DFT results

formula; system; method; remark; core-level Ir 4f7/2 binding energy (from the Fermi level, calibrated to one measured line) [eV]; core-level Ir 4f7/2 binding-energy shift (relative to the substrate's own line) [eV]
bare Ir(111); "surface Ir atom (bonded to 9 Ir, and to C of the adsorbate; 0.1 Å above the adsorbate-free surface's top heavy atom; one of 3 alike) beside the adsorbed product of the step Pt(MeCp)Me3 → C9H15Pt* + H* (Pt(MeCp)Me3 dissociates at a C-H bond of the ring's methyl), coverage 0.98 per nm²"; RPBE ΔSCF on r²SCAN+rVV10 geometries; "its lab check passed, but had no case like this; the product may have lower forms"; 60.56; -0.25